BiGeNbO6 [P312, No. 149] by r²SCAN+rVV10 → decomposition energy ΔEd (compound minus competing phases) 68 meV atom⁻¹
calcium scandium oxide (CaScO2) [I4_1/amd, No. 141] by DFT (r2SCAN) → E_form -3.10 eV per atom
LiY2Ru2I3 [P21/m] by r²SCAN+rVV10 → E_form -0.96 eV per atom
rubidium bismuth titanium oxide (RbBiTi2O6) [P4/mmm, No. 123] by r²SCAN+rVV10 → decomposition energy ΔEd (compound minus competing phases) 66 meV atom⁻¹
aragonite-type PbCO3 by DFT (r2SCAN) → E_form -1.49 eV per atom; vs lab value: formation enthalpy -699.1 kJ/mol (orthorhombic, 298 K)
CsPO2S [P2_1/c, No. 14] by r²SCAN+rVV10 → calculated bandgap 4.86 eV
lithium calcium fluoride (LiCaF3) [Pm-3m, No. 221] by hybrid DFT (HSE06) → calculated bandgap 8.99 eV
barium thorium telluride (BaThTe2) [P6_3/mmc, No. 194] by DFT (r2SCAN) → calculated bandgap 0.00 eV
K2SiTe4 [P-1, No. 2] by r²SCAN+rVV10 → E_form -0.67 eV per atom
Li5BiO5 [C2/m] by DFT (r2SCAN) → DOS effective mass of electrons mde 0.59 mₑ, electron effective mass in the lightest direction 0.51 mₑ, m*e along the heaviest axis 0.83 mₑ, CB to CB+1 separation ΔE at the CBM k-point 3.24 eV, hole density-of-states effective mass 2.43 mₑ, minimum eigenvalue of the hole effective-mass tensor 0.61 mₑ
RaMnGaN4 [I-4] by DFT (r2SCAN) → net magnetization 0.00 μB per atom
Li3PH2 [P4mm, No. 99] by r²SCAN+rVV10 → mass density 1.40 g/cm³, decomposition energy ΔEd (compound minus competing phases) 38 meV atom⁻¹, cohesive energy Ec 2.67 eV per atom
Cs2SnI2Cl2 [Fmm2] by DD-r²SCANH with spin-orbit coupling → DD-r²SCANH direct–fundamental gap difference Eg,dir − Eg 0.01 eV
beryllium fluoride (BeF2) [P6/m, No. 175] by r²SCAN+rVV10 → E_form -3.50 eV per atom; vs lab value: BeF2 (phase not stated): formation enthalpy -240 kcal/mol
Zr3Nb2Ge3B [P6_3/mcm, No. 193] by DFT (r2SCAN) → mass density 7.56 g/cm³, decomposition energy ΔEd (compound minus competing phases) 15 meV atom⁻¹, cohesive energy Ec 6.17 eV per atom, density of states at the Fermi level 0.32 per eV per atom
intermetallic LiIn2Ga [P4/mmm, No. 123] by DFT (r2SCAN) → E_form -0.16 eV per atom
intermetallic Pd2PtCdPb2 [Cmmm, No. 65], non-spin-polarized by DFT (r2SCAN) → V/N 21.7 Å3/atom
CH3NH3SnI3 [Pm, No. 6] by r²SCAN with spin-orbit coupling → r2SCAN Rashba coefficient αR at the CBM 1.69 eV Å, Rashba spin-orbit coupling strength at the top of the valence band in r2SCAN 0.94 eV Å, valley splitting Δv of the valence band edge at the r²SCAN level 0.000 meV
Hg3Ga2S2Br4 [Pnnm] by hybrid DFT (HSE06) → calculated bandgap 2.93 eV
Na3Al3(BO3)4 [F-43c, No. 219] by r²SCAN, of the electrons alone, at long wavelengths → n 1.435, double refraction 0.000
Tl5Se3 [R-3m] by PBEsol with the coupling to phonons → linear specific heat coefficient 8.99 mJ/(mol K²)
alpha-GaGeTe by r²SCAN+rVV10, averaged at 300 K → direction-averaged hole mass 0.23 mₑ
sodium barium phosphide (NaBaP) [P6_3/mmc, No. 194] by hybrid DFT (HSE06) → calculated bandgap 1.28 eV
lithium copper arsenide (LiCu4As) [Cmcm, No. 63] by r²SCAN+rVV10 → mass density 7.11 g/cm³, cohesive energy Ec 3.72 eV per atom, density of states at the Fermi level 0.344 per eV per atom
HfOBr2 [Immm, No. 71] by hybrid DFT (HSE06) → calculated bandgap 3.50 eV
YAg2In [Fm-3m] by anisotropic Eliashberg theory in PBEsol → Tc obtained by solving the anisotropic Eliashberg equations 0.1 K
Ca2SbO3(OH)3 [Pmn2_1, No. 31] by DFT (r2SCAN) → net magnetization 0.00 μB per atom
PdSbTe [P213] by r²SCAN+rVV10 → E_form -0.38 eV per atom
Rb2LiAlF6 [Fm-3m] by DFT (r2SCAN) → ε(0) 10.0
Y3CSb [Cmcm, No. 63] by DFT (r2SCAN) → mass density 5.62 g/cm³, decomposition energy ΔEd (compound minus competing phases) -19 meV atom⁻¹, cohesive energy Ec 5.33 eV per atom, density of states at the Fermi level 0.69 per eV per atom
calcite-type AlBO3 by DFT (PBEsol) → net magnetization 0.00 μB per atom
Ba2LuSbO6 [Fm-3m, No. 225] by DFT (r2SCAN) → high-frequency dielectric constant ε∞ 4.03, lowest Γ-point optical vibrational wavenumber 70 cm⁻¹, highest optical phonon frequency for q → 0 including the nonanalytic term 757 cm⁻¹